formula, symmetry, system, method, remark, substitutional energy [eV]
Ga6AlAs7, I-4m2, "P substituting for As (site 4 of 4), 1 in 14", r²SCAN+SOC, doubtful: it includes the strain energy of another functional's geometry, -0.14